Computed values

Crystal & System & Theory & Remark & Direct nonradiative multiphonon hole capture cross section at T = 150 K, initial charge state -1 [cm²] \\
\hline
diamond-cubic germanium & H_i–Sn_Ge pair, M_tot = 1 μ_B at q = 0, M_tot = 0 μ_B at q = -1 & HSE06 + one-dimensional multiphonon theory & one charge is never the lowest (negative U); from an extrapolated curve; such values missed their lab check badly, and real capture can be far faster & 2.3e-14 \\